Within DFT (r2SCAN), tetragonal Zn2SnGeN4 (I-4) is found to have a ΔE_f of -0.20 eV atom⁻¹.
Within DFT (r2SCAN), triclinic BaCa(O2)2 (P-1) is found to have a ΔE_f of -2.05 eV atom⁻¹.
rhombohedral barium thulium oxide (Ba3Tm4O9) (R32) was studied in DFT (r2SCAN), where its ΔE_f equals -3.56 eV atom⁻¹.
rhombohedral magnesium manganese tin oxide (MgMn2SnO6) (R3) was studied in r²SCAN+U, where its ΔE_f equals -2.17 eV atom⁻¹.
Within DFT (r2SCAN), orthorhombic sodium calcium vanadium oxide (NaCaVO4) (Cmcm) is found to have a ΔE_f of -2.84 eV atom⁻¹.
triclinic chromium vanadium selenide (CrV3Se6) (P-1) was studied in DFT (r2SCAN), where its ΔE_f equals -0.92 eV atom⁻¹.
orthorhombic lanthanum gallium oxide (La2Ga4O9) (Pbam) was studied in DFT (r2SCAN), where its ΔE_f equals -2.58 eV atom⁻¹.
monoclinic Sn2O3 (tin sesquioxide) (C2/m) was studied in r²SCAN+rVV10, where its ΔE_f equals -1.64 eV atom⁻¹.
CuCo2F9 (C2) was studied in r²SCAN+U, where its ΔE_f equals -1.96 eV atom⁻¹.
Within r²SCAN+rVV10, monoclinic silver magnesium gallium telluride (AgMgGaTe3) (Cm) is found to have a ΔE_f of -0.51 eV atom⁻¹.
SrYO(BO3) (Pnma) was studied in DFT (r2SCAN), where its ΔE_f equals -3.35 eV atom⁻¹.
tetragonal thulium silver sulfide (TmAgS2) (I41md) was studied in DFT (r2SCAN), where its ΔE_f equals -1.55 eV atom⁻¹.